Calculated properties

HSE06 on r2SCAN geometries run on low-density a-InGaZnO4 (ρ = 5.53 g/cm³), Ga atom (bonded to 5 O; 3.92 Å from the defect) at an O vacancy holding two H (charge +2; as one H on metal and a hydroxyl; the missing O was bonded to 3 In and 1 Ga; nearest metals Ga at 1.9 Å, In at 2.3 Å, In at 2.4 Å, In at 2.6 Å and In at 3.5 Å) (remark: such values missed their lab check; a learned potential made the glass; includes a lasting rearrangement of the glass) finished: quadrupole coupling C_Q of ⁷¹Ga = 15.2 MHz